Computed values

Crystal  System  Theory  Remark  ETS − EIS, with the adsorbed reactant as initial state [eV]
reaction RuO(dmbd)* → RuO* + dmbd* on Ru(10-11)  dmbd: 2,3-dimethylbutadiene  RPBE//rev-vdW-DF2  the barrier may be far too high, as the path may not begin at the reactant's lowest pose; an earlier saddle may be higher; only an estimate, as no saddle converged  1.59
loss of one H atom from adsorbed CH3C(O)O to the Mo(110) surface, leaving CH2C(O)O* and H*  -  rev-vdW-DF2  this method missed its lab check  0.67